DFT results

Formula	Symmetry	Case	Theory	d$_{min}$(Mo–B), q = -2 [angstrom]	d$_{min}$(Mo–B), q = -3 [angstrom]
Al$_7$BN$_8$	Cm	Mo interstitial defect ($\mathrm{Mo_{i}}$), chemically ordered alloy	r²SCAN	1.84	1.88